SmSeO$_3$Cl (Pnma, no. 62), Y$_\text{Sm}$, substituted fraction x = 1/4 | r2SCAN | substitution energy -0.9 eV